DFT results

Formula; Symmetry; System; Functional; Remark; Result
VW2; I4/mmm; -; TM; -; "D(E) averaged from about 0.2 eV below to about 0.2 eV above EF 0.466 states/eV per atom; mean carrier speed at the Fermi energy 6.560 10⁵ m/s"
orthorhombic Hf2Ga2Al(100) slab; Fdd2; 7.0 Å film; HSE03; -; D(E) averaged from about 0.2 eV below to about 0.2 eV above EF 0.524 states/eV per atom
HfPdAu2; Pmmn; (001) surface, 5.0 Å film; HISS; -; D(E) averaged from about 0.2 eV below to about 0.2 eV above EF 0.398 states/eV per atom
Mg2PtPd3; Cmmm; (010) surface, 18.2 Å film; r2SCAN+SOC; -; D(E) averaged from about 0.2 eV below to about 0.2 eV above EF 0.493 states/eV per atom
SrPd2GaSi; P4/nmm; (100) surface, 4.3 Å film; HSE06; -; D(E) averaged from about 0.2 eV below to about 0.2 eV above EF 0.291 states/eV per atom
tetragonal CaTi2Ir3; P4/mmm; -; mBEEF; -; D(E) averaged from about 0.2 eV below to about 0.2 eV above EF 0.498 states/eV per atom
tetragonal Zr5MoRh4; P4/mmm; -; PBEsol; -; "D(E) averaged from about 0.2 eV below to about 0.2 eV above EF 0.797 states/eV per atom; Hill shear modulus 45.87 GPa; E_Hill 126.7 GPa; elastic stiffness c11 233.1 GPa; elastic stiffness c12 171.6 GPa; elastic stiffness c13 130.7 GPa"
rhombohedral Ta2Nb5(10-11) slab; R-3m; 7.9 Å film; vdW-DF-C09; -; D(E) averaged from about 0.2 eV below to about 0.2 eV above EF 1.285 states/eV per atom
CaRh2B2; Fddd; -; r2SCAN; -; D(E) averaged from about 0.2 eV below to about 0.2 eV above EF 0.180 states/eV per atom
Zr5AlPb2; I4/mcm; (101) surface, 7.4 Å film; r2SCAN+rVV10; -; D(E) averaged from about 0.2 eV below to about 0.2 eV above EF 0.963 states/eV per atom
tetragonal Nb5Mn4Ru; P4/mmm; -; PBEsol; -; "D(E) averaged from about 0.2 eV below to about 0.2 eV above EF 0.521 states/eV per atom; Hill shear modulus 90.19 GPa; E_Hill 240.9 GPa; elastic stiffness c11 430.4 GPa; elastic stiffness c12 144.6 GPa; elastic stiffness c13 155.5 GPa"
orthorhombic Mn3P(001) slab; Cmcm; 5.2 Å film; HSE06; not the ground state; "D(E) averaged from about 0.2 eV below to about 0.2 eV above EF 0.303 states/eV per atom; DOS spin polarization near EF -2.23 %; largest atomic spin magnetic moment 4.242 μ_B"
Cs2TaI6; Fm-3m; (111) surface, 19.7 Å film; PBEsol; -; D(E) averaged from about 0.2 eV below to about 0.2 eV above EF 0.948 states/eV per atom
La2AsBi; R-3m; -; PBEsol; -; "D(E) averaged from about 0.2 eV below to about 0.2 eV above EF 0.184 states/eV per atom; mean carrier speed at the Fermi energy 4.621 10⁵ m/s; Hill shear modulus 33.30 GPa; E_Hill 84.57 GPa; elastic stiffness c11 101.7 GPa; elastic stiffness c12 33.07 GPa"
MnNi3Ga; C2/c; -; PBEsol; -; "D(E) averaged from about 0.2 eV below to about 0.2 eV above EF 0.756 states/eV per atom; DOS spin polarization near EF 2.00 %; Hill shear modulus 74.83 GPa; E_Hill 198.3 GPa; largest atomic spin magnetic moment 2.946 μ_B; Hill-averaged Poisson ratio 0.325"
FeCo2Pt; -; thin (100)-oriented layer, about 7 Å thick, with Ru for the outermost Fe; HISS; -; "D(E) averaged from about 0.2 eV below to about 0.2 eV above EF 0.286 states/eV per atom; DOS spin polarization near EF -34.28 %; largest atomic spin magnetic moment 3.487 μ_B"
tetragonal RhPd5(110) slab; P4/mmm; 7.7 Å film; PBEsol; doubtful; D(E) averaged from about 0.2 eV below to about 0.2 eV above EF 2.018 states/eV per atom
trigonal PdNi5(10-10) slab; P-3m1; 8.8 Å film; PBEsol; -; "D(E) averaged from about 0.2 eV below to about 0.2 eV above EF 1.640 states/eV per atom; DOS spin polarization near EF -75.94 %; largest atomic spin magnetic moment 0.824 μ_B"
Sc6AsS5; C2/m; (010) surface, 11.0 Å film; BEEF-vdW; -; D(E) averaged from about 0.2 eV below to about 0.2 eV above EF 0.527 states/eV per atom
tetragonal MnFe2B(100) slab; I-4; 8.3 Å film; PBEsol; doubtful; "D(E) averaged from about 0.2 eV below to about 0.2 eV above EF 1.090 states/eV per atom; DOS spin polarization near EF -7.37 %; largest atomic spin magnetic moment 2.372 μ_B"
tetragonal CaCuBi; P4/nmm; -; TM; -; D(E) averaged from about 0.2 eV below to about 0.2 eV above EF 0.145 states/eV per atom
tetragonal Sc5Pt4Sn(110) slab; P4/mmm; 9.2 Å film; r2SCAN; -; D(E) averaged from about 0.2 eV below to about 0.2 eV above EF 0.449 states/eV per atom
monoclinic NbSn3S8; P2/m; ultrathin sheet, 2 layers; mTASK; doubtful: the cells may differ in a second way, such as a distortion that only some of them made, so their differences needn't come from the stated change; D(E) averaged from about 0.2 eV below to about 0.2 eV above EF 0.163 states/eV per atom
Si2CGe; C2/m; (010) surface, 8.8 Å film; PBEsol; -; D(E) averaged from about 0.2 eV below to about 0.2 eV above EF 0.303 states/eV per atom